Computed values

When the band of the bend of NH bonded to Al and Hf (mixed with the Hf-N stretch of NH bonded to Al and Hf; the higher in wavenumber of 2 such; one mode per cell) at the reacting site after the step N-H* + HfCl4 → N-HfCl3* + HCl on AlN(101̄0) surface with each top-layer Al capped by one NH₂ and each top-layer N by one H (0.9 nm² supercell) is calculated with PBEsol (remark: not checked against measurements; the product may have lower forms; rough, from few k-points), the infrared intensity (per cell, summed over both in-plane directions) is 250 km/mol.